First-principles data

Crystal, Symmetry, Functional, Result
O31 Sr16 V8, "P1, no. 1", r2SCAN+U, Pugh's ratio B/G 1.73; longitudinal acoustic velocity 6.55 km/s; transverse speed of sound 3.74 km/s; average elastic wave velocity v_m 4.16 km/s; Debye temperature 518 K; κ_min 1.4 W/mK
Ba3 Ga2 In2, "C2/m, no. 12", r²SCAN, worst-axis resistivity scaling figure of merit ρ_0 × λ 129 ×10⁻¹⁶ Ω m²